Calculated properties

Formula; Case; Theory; Remark; P⊥(mid-film)/P⊥(bulk) [%]
Au(111)/wz-AlN(0001)/Au(111) heterostructure under short-circuit conditions; single-domain film of 8 cation layers, abrupt interfaces, fcc-Au coherently strained to the film; r2SCAN+rVV10; "not checked against measurements; the electrode is strained by up to 6.6%"; 98
ferroelectric Pca2_1 ZrO2(001) film sandwiched between W-terminated WN(0001) electrodes under short-circuit conditions; sharp-interface monodomain model, 8 cation planes, WN (NiAs prototype) strained to the film's in-plane cell, cubic fluorite reference for P; r2SCAN+rVV10; "not checked against measurements; the electrode is strained by up to 6.8%"; 101
a shorted capacitor of polar (Pca21) Hf0.5Zr0.5O2 (001) between Mo(110) electrodes; 8 cation planes thick, ordered alloy, bcc Mo strained to fit the film, abrupt single-domain model, polarization counted from cubic fluorite, with 1/2 F added for each outermost cation at its top interface, polarized toward the top interface; r2SCAN+rVV10; not checked against measurements; 104
(0001)-oriented WZ AlN between two shorted SrRuO3(001) electrodes terminated by RuO2 planes; 8 cation planes thick, cubic perovskite SrRuO3 strained to fit the film, single domain; r2SCAN+rVV10; "not checked against measurements; an electrode reconstructed; an interface reacted"; 98
shorted PbTiO3-based FeCAP (P4mm phase, (001) orientation) with Pt(001) electrodes; 17 cation planes thick, ending in TiO2, fcc Pt strained to fit the film, abrupt single-domain model, with Sn in place of all the outermost cations at its top interface, polarized toward the top interface; r2SCAN+rVV10; "not checked against measurements; carriers spilled into the film in r2SCAN+rVV10, so barriers and fields reflect a pinned band edge, not the interface"; 114
shorted BaTiO3-based FeCAP (P4mm phase, (001) orientation) with Pd(001) electrodes; 17 cation planes thick, ending in TiO2, fcc Pd strained to fit the film, abrupt single-domain model; r2SCAN+rVV10; "not checked against measurements; carriers spilled into the film in r2SCAN+rVV10, so barriers and fields reflect a pinned band edge, not the interface"; 76
ferroelectric o-phase (Pca21) Hf0.5Zr0.5O2 (001) layer between two grounded W (110) contacts; tFE = 8 cation layers, cation-ordered, W (bcc) strained to the FE, abrupt interfaces, single domain, P referenced to Fm-3m fluorite; r2SCAN+rVV10; not checked against measurements; 107
ferroelectric Pca2_1 Hf0.5Zr0.5O2(111) film sandwiched between N-terminated WN(0001) electrodes under short-circuit conditions; 6 cation layers thick, ordered alloy, NiAs-type WN strained to match the film, abrupt interfaces, single domain, polarization relative to cubic fluorite; r2SCAN+rVV10; "not checked against measurements; an electrode reconstructed"; 117
a shorted capacitor of tetragonal (P4mm) KNbO3 (001) between IrO2-ended SrIrO3(001) electrodes; 17 cation planes thick, ending in KO, cubic perovskite SrIrO3 strained to fit the film, abrupt single-domain model; r2SCAN+rVV10; not checked against measurements; 55
Pca2_1-phase Hf0.5Zr0.5O2(001) slab between two TaN(001) contacts held at the same potential; thickness: 8 cation planes, alloy: ordered, electrodes: TaN (B1) strained to the film, model: abrupt single-domain, P reference: cubic fluorite; r2SCAN+rVV10; "not checked against measurements; the electrode is strained by up to 6.9%"; 92
a shorted capacitor of tetragonal (P4mm) BaTiO3 (001) between SrO-ended SrVO3(001) electrodes; 17 cation planes thick, ending in TiO2, cubic perovskite SrVO3 strained to fit the film, abrupt single-domain model; r2SCAN+rVV10; "not checked against measurements; carriers spilled into the film in r2SCAN+rVV10, so barriers and fields reflect a pinned band edge, not the interface"; 76
ferroelectric o-phase (Pca21) Hf0.5Zr0.5O2 (111) layer between two grounded Ru (0001) contacts; 6 cation monolayers, chemically ordered, hcp Ru epitaxially strained to the film, sharp interfaces, monodomain, P referenced to Fm-3m fluorite, 1/2 ML N added at the top interface (1 ML = one per outermost cation), P pointing down; r2SCAN+rVV10; not checked against measurements; 96
(0001)-oriented WZ AlN between two shorted SrVO3(001) electrodes terminated by VO2 planes; cubic-phase perovskite SrVO3 strained onto a film of 8 cation planes, atomically abrupt contacts, single-domain state; r2SCAN+rVV10; "not checked against measurements; an electrode reconstructed"; 96
FE ZrO2(111) (Pca2_1) between Si-terminated CoSi2(111) plates with no voltage across them; idealized single-domain stack with sharp interfaces, film of 6 cation planes, its in-plane lattice imposed on CoSi2 (CaF2 prototype), polarization taken as the change from cubic fluorite; r2SCAN+rVV10; not checked against measurements; 106
shorted BaTiO3-based FeCAP (P4mm phase, (001) orientation) with Au(001) electrodes; 17 cation planes thick, ending in BaO, fcc Au strained to fit the film, abrupt single-domain model; r2SCAN+rVV10; not checked against measurements; 82
shorted AlN thin-film capacitor (wurtzite structure, (0001) orientation) with MoN(0001) electrodes terminated by nitrogen; 8 cation planes in the film, lattice mismatch taken up by straining the NiAs-type MoN, sharp-interface monodomain model; r2SCAN+rVV10; "not checked against measurements; an electrode reconstructed"; 102